Simulation summary

## Ga₃AlAs₄ [I222], neutral aluminum-on-arsenic antisite, under +0.5% of biaxial strain in the (100) plane, 32-atom cell, from the pure elements
optB88-vdW results
remark: doubtful: it includes the strain energy of another functional's geometry
formation energy E_f: 2.33 eV

## Pt3ZnO6 [Cmmm], neutral Pt vacancy (4-fold site), 30-atom cell, from the pure elements
DFT (PBEsol) results
remark: doubtful
formation energy E_f: 2.54 eV

## diamond-cubic Ge, neutral germanium self-interstitial, 32-atom cell, from the pure elements
DFT (PBE) results
formation energy E_f: 3.33 eV

## cubic Cs₃AlF₆, neutral cesium vacancy (6-fold site), 40-atom cell, from the pure elements
DFT (PBEsol) results
remark: doubtful: the cells may differ in a second way, such as a distortion that only some of them made, so their differences needn't come from the stated change
formation energy E_f: 5.37 eV

## Y₂HfTiO₇ [Cm], neutral lithium at an interstitial site, 33-atom cell, from the pure elements
DFT (PBEsol) results
formation energy E_f: 0.23 eV

## GaAlSb₂ [Pm], neutral gallium vacancy (site 2 of 3), 24-atom cell, from the pure elements
PET-MAD-S 1.6+D3(BJ) (machine-learned potential) results
formation energy E_f: 2.63 eV

## In4TeSeS2 [P3m1], neutral Te vacancy, 32-atom cell, from the pure elements
PBE+D4 results
remark: doubtful: it includes the strain energy of another functional's geometry
formation energy E_f: 1.31 eV

## HfZrTiN₃ [P3m1], neutral titanium-on-zirconium antisite, 24-atom cell, from the pure elements
DFT (PBE) results
formation energy E_f: 0.00 eV